Calculated properties

| crystal | case | method | remark | result |
|---|---|---|---|---|
| gas-phase reaction InMe2(NiPr2) → InHMe2 + iPrN=CMe2 | - | r2SCAN-D4//PBE0-D3(BJ) | not checked against measurements | one-step activation enthalpy at 298 K 102.4 kJ/mol |
| Ru(0001) surface with a 1/4 ML p(2×2) oxygen adlayer in hcp hollow sites | surface Ru atom (bonded to 9 Ru, and to Cl of the adsorbate; 1.2 Å below the adsorbate-free surface's top heavy atom) beside intact adsorbed SiH2Cl2, adsorbed at an areal density of 0.99/nm² | r2SCAN ΔSCF on r2SCAN+rVV10 geometries | its lab check passed, but had no case like this; at best metastable, as a reacted form is lower | E_B(Ru 3d5/2) (E_F = 0, calibrated to one experimental line) 279.59 eV; Ru 3d5/2 core-level shift with respect to the substrate line -0.40 eV; Ru 3d5/2 XPS shift due to initial-state effects, measured from the substrate's own peak -0.37 eV; Ru 3d5/2 core-level shift from the substrate line (final-state part only) -0.03 eV |
| amorphous 1:3:6 indium-gallium-zinc oxide | O atom (bonded to 1 In, 1 Ga and 2 Zn; 3.13 Å from the defect) at an O vacancy (charge +2; the missing O was bonded to 1 In, 1 Ga and 1 Zn; nearest metals Ga at 2.3 Å, Zn at 2.4 Å, In at 2.5 Å, Ga at 2.7 Å and Zn at 3.2 Å) | r²SCAN | such values missed their lab check; a learned potential made the glass | NQCC C_Q for ¹⁷O -3.55 MHz; electric field gradient asymmetry parameter 0.88 |
| SiClCH2CHCH2 adsorbed on Si-terminated CoSi2(111) | - | rev-vdW-DF2 | - | shortest C–Si bond length between adsorbate and surface 1.96 Å; shortest C–Co bond length between adsorbate and surface 2.20 Å; shortest Si–Co bond length between adsorbate and surface 2.24 Å; shortest bond between an Si atom of the adsorbate and an Si atom of the surface 2.37 Å; maximum C-C bond length within the adsorbate 1.55 Å; intramolecular C–Si bond length of the adsorbed species 1.90 Å |
| bimolecular gas-phase addition step SiH2Cl2 + RuO4 → RuO3(SiH2ClO)Cl | - | ωB97M-V//ωB97X-D3(BJ) | not checked against measurements; a species has a lower, rearranged form | enthalpy change of the reaction at 298 K 84.9 kJ/mol; Gibbs free energy of the products relative to the reactants at 100 °C and 1 bar 137.5 kJ/mol; Gibbs free energy of the products relative to the reactants at 200 °C and 1 bar 152.4 kJ/mol; Gibbs free energy of the products relative to the reactants at 300 °C and 1 bar 167.1 kJ/mol; Gibbs free energy of the products relative to the reactants at 400 °C and 1 bar 181.8 kJ/mol |
| oxidative addition reaction PtCl2(CO)2 + H2 → PtH2Cl2(CO)2 in the gas phase | - | ωB97X-D3(BJ) | - | Hirshfeld partial charge on the Pt atom of the first reactant 0.33 e; H-H bond length (reacting bond, second reactant) 0.76 Å; Mayer bond index of the reacting H–H bond of the second reactant 1.00 |
| interstitial H in amorphous In-Ga-Zn oxide (In:Ga:Zn = 10:1:1) | 177-atom sample no. 7 | DD-PBE0 | a learned potential made the glass; the activation energy is too high, to judge by measurements | migration energy for long-range transport measured from the global-minimum site, charge state +1 1.45 eV |
| Hf0.5Zr0.5O2:Gd,Ti (antipolar Pbca, Gd = 6.25% of cations, Ti = 3.12% of cations, compensating V_O = 1.56% of O sites) | fully relaxed Zr15Hf14Gd2TiO63 supercell, one special quasi-random structure | r2SCAN+rVV10 | not checked against measurements | total energy difference with respect to the polar Pca2_1 polymorph -11.0 meV per formula unit |
| initially bare InP(110) surface at HCl coverage of 6.1 nm⁻² | in-plane supercell area: 1.47 nm2 | r2SCAN+rVV10 | a rebuilt layer, which a real surface needn't reach; this method missed its lab check on level shifts | E_VBM − E_vac for the upper half of the slab -6.52 eV; lowest empty level of the top half of the slab, measured from vacuum -4.72 eV |
| Mo(110), with half a layer of O in threefold hollows (2×1) | In atom (in CH3In; bonded to C, and to 3 Mo of the surface) of reacted InMe3 (split into CH3In (on Mo) and 2 × CH3 (on Mo)), coverage 0.89 per nm² | PBEsol ΔSCF on r2SCAN+rVV10 geometries | its lab check passed, but had no case like this; its calibration, in a metal, may not carry over; other products may be lower | E_B(In 3d5/2) (E_F = 0, calibrated to one experimental line) 444.51 eV |
| the reaction WOI* → WI* + O* on W(110) | - | r2SCAN+rVV10//rev-vdW-DF2 | this method puts whole depositions too far uphill; a pose with a barely broken bond is lower | surface reaction energy ΔE, each adsorbate in its own cell 0.13 eV |
| 4H-SiC | P–vacancy defect pair (P_Si–Vac_Si), 4H polytype, charge 0, spin 3/2, on the hexagonal site of Si and the quasi-cubic site of Si, about Cs symmetry, nucleus: Si with 4 C at 1.83 to 1.92 Å, 4.92 Å from the atom with the most spin, mean of 2 alike | PBEsol on HSE06 geometries | - | Voronoi spin population of the atom 0.013 electrons |